DFT results

| crystal | symmetry | system | theory | remark | defect formation enthalpy ΔHf [eV] |
|---|---|---|---|---|---|
| LaPtGaN | P4/nmm | neutral Ga-on-Pt antisite, 32-atom cell, from the pure elements | DFT (PBEsol) | - | 0.91 |
| monoclinic In2Al5P2As5 | No. 8 | P_As (q = 0) (site 3 of 5), 42-atom cell, μi = μi(pure element) | r2SCAN meta-GGA | - | -0.13 |
| rhombohedral Al4Nb3C6 | No. 166 | V_C (q = 0) (next to 3 Al and 3 Nb), 52-atom cell, μi = μi(pure element) | r2SCAN+SOC | - | 1.11 |
| cubic ScTaFe4 | No. 216 | V_Sc (q = 0), 24-atom cell, μi = μi(pure element) | r2SCAN meta-GGA | - | 3.76 |
| cubic ScTaCr4 | No. 216 | V_Sc (q = 0), 24-atom cell, μi = μi(pure element) | optB86b-vdW | doubtful: it includes the strain energy of another functional's geometry | 5.00 |
| monoclinic YSc5InN7 | No. 8 | V_N (q = 0) (site 2 of 7), 28-atom cell, μi = μi(pure element) | r2SCAN meta-GGA | - | 3.23 |
| tetragonal HfRh4Ga3 | No. 123 | V_Ga (q = 0) (site 3 of 3), 32-atom cell, μi = μi(pure element) | HSE06 hybrid DFT | doubtful: it includes the strain energy of another functional's geometry | 1.72 |
| cubic Ta3Mo5 | No. 229 | V_Mo (q = 0) (next to 8 Mo), 32-atom host supercell, Mo-rich regime | r2SCAN+SOC | - | 4.72 |
| Ta3Mo2 | R-3m | neutral Ta vacancy (next to 6 Mo and 8 Ta), 35-atom cell, Ta-rich | r2SCAN meta-GGA | - | 5.17 |
| tetragonal CaNiSi3 | No. 107 | V_Ca (q = 0), 25-atom cell, μi = μi(pure element) | HSE06 hybrid DFT | doubtful: it includes the strain energy of another functional's geometry | 3.13 |
| trigonal TiSn3NbS10 | No. 156 | V_S (q = 0) (site 7 of 10), 45-atom cell, μi = μi(pure element) | HSE06+D3(BJ) | doubtful: it includes the strain energy of another functional's geometry | 1.98 |
| orthorhombic Sc4PdGa3 | No. 25 | V_Ga (q = 0) (site 3 of 3), 32-atom cell, μi = μi(pure element) | PET-MAD-S 1.6 (machine-learned potential) | - | 1.82 |